Compound, Space group, Theory, Result
SnZnBa2, No. 225, HSE06 hybrid DFT, G_Hill 18.88 GPa; aggregate Young's modulus Y (VRH) 45.34 GPa; C11 46.16 GPa; C12 14.82 GPa; C44 21.38 GPa; polycrystalline Poisson's ratio ν (Hill average) 0.201
AlNaS2, No. 160, PET-MAD-S 1.6 (machine-learned potential), G_Hill 35.86 GPa; aggregate Young's modulus Y (VRH) 90.29 GPa; C11 140.6 GPa; C12 45.58 GPa; C13 19.69 GPa; C33 117.4 GPa
Hg3S2Se, No. 115, DFT (PBEsol), G_Hill 15.15 GPa; aggregate Young's modulus Y (VRH) 41.76 GPa; C11 83.87 GPa; C12 36.41 GPa; C13 51.72 GPa; C33 67.27 GPa
Zn3Se2Te, No. 21, DFT (PBEsol), G_Hill 31.98 GPa; aggregate Young's modulus Y (VRH) 82.60 GPa; polycrystalline Poisson's ratio ν (Hill average) 0.291; longitudinal acoustic velocity (polycrystalline average) 4.216 km/s; isotropic aggregate VS 2.288 km/s
Ga2AgZr, No. 123, MACE-MPA-0 (machine-learned potential), G_Hill 50.40 GPa; aggregate Young's modulus Y (VRH) 129.2 GPa; C11 140.5 GPa; C12 64.86 GPa; C13 79.72 GPa; C33 167.1 GPa
Zn2LiNaCs2O4, No. 8, DFT (PBEsol), G_Hill 22.31 GPa; aggregate Young's modulus Y (VRH) 57.41 GPa; polycrystalline Poisson's ratio ν (Hill average) 0.287; longitudinal acoustic velocity (polycrystalline average) 3.839 km/s; isotropic aggregate VS 2.099 km/s
In3PSb2, No. 44, AM05, "G_Hill 23.96 GPa; aggregate Young's modulus Y (VRH) 61.36 GPa; polycrystalline Poisson's ratio ν (Hill average) 0.281; hardness (Vickers, empirical estimate) 3.618 GPa; longitudinal acoustic velocity (polycrystalline average) 3.803 km/s; isotropic aggregate VS 2.100 km/s"
SnGe3Si8, P3m1, DFT (PBEsol), G_Hill 49.35 GPa; aggregate Young's modulus Y (VRH) 122.8 GPa; C11 148.3 GPa; C12 50.03 GPa; C13 38.19 GPa; C33 168.9 GPa